Simulation summary

We ran r2SCAN on lithium lanthanum cobalt oxide (LiLa<sub>4</sub>CoO<sub>8</sub>) in Cmmm, No. 65 and found that its magnetization M is 0.00 μ_B/atom. When the (11-20) surface plane of C<sub>2</sub>K<sub>2</sub>MgO<sub>6</sub> in R-3m, No. 166 is calculated with r2SCAN+rVV10, the ionisation potential from a semi-local functional is 5.92 eV and the semi-local DFT electron affinity (EA) is 1.05 eV. We ran r2SCAN+rVV10 on As<sub>2</sub>CaP in P-1, No. 2 and found that its density is 4.17 g/cc, its decomposition energy (negative if stable) is 27 meV per atom and its DOS at E<sub>F</sub> is 0.03 per eV per atom. We ran r2SCAN on Tm<sub>6</sub>CoBi<sub>2</sub> intermetallic in P-62m, No. 189 (remark: 4f moments left out) and found that its largest site-resolved magnetic moment is 1.17 μB, its magnetic polarization J is 0.15 T, its unsigned degree of spin polarisation at E<sub>F</sub> is 44 % and its ferromagnetic stabilization energy relative to the lowest competing magnetic order is 72 meV per magnetic atom. We ran r2SCAN on Gd<sub>3</sub>Ni<sub>6</sub>Ga<sub>2</sub> intermetallic in Im-3m, No. 229 and found that its minimum swap energy ΔE<sub>swap</sub> over pairs of unlike atoms is 1.08 eV. When AgPS in Pnma, No. 62 is calculated with HSE06, the calculated E<sub>gap</sub> is 0.87 eV. We ran r2SCAN on the (10-10) surface plane of LaMgCu<sub>2</sub> intermetallic in P6<sub>3</sub>/mmc, No. 194 and found that its γ<sub>surf</sub> is 1.11 J/m2. When a dilute Rh solute in YHf3N4 in P63/mmc is calculated with r2SCAN, the dilute heat of solution of Rh is 0.94 eV, the solution enthalpy ΔH<sub>sol</sub> of Rh at the solid solubility limit is 1.49 eV and the volume change per Rh solute atom is 0.4 Å³.